[HSE06] corundum (Al₂O₃), (Zn(Al) + Zn(Al)) complex, charge -1, spin 1/2, about C1 symmetry, nucleus: O with 3 Al at 1.82 to 1.92 Å and 1 Zn at 1.95 Å, 2.65 Å from the atom with the most spin (remark: HSE06, which gave the structure, may spread the hole too far): spin-up minus spin-down p occupation in the atom's PAW sphere = 0.026 electrons
[HSE06] m-HfO₂, Ir(Hf), charge +2, spin 3/2, about C1 symmetry, nucleus: O with 1 Ir at 1.99 Å and 3 Hf at 2.21 to 2.40 Å, 1.99 Å from the atom with the most spin (remark: the ground state is unsure): spin-up minus spin-down p occupation in the atom's PAW sphere = 0.098 electrons